Formula; Case; Method; ΔE_ZPE of the reaction, with the products at infinite separation [eV]
otherwise H-passivated Si(001) 2×1 strained −3.0% in plane; reaction Cl* + H* → HCl(g) (recombinative desorption) at the two atoms of one dimer (Si-Cl and Si-H), 2.22 nm² cell; r2SCAN+rVV10; -0.08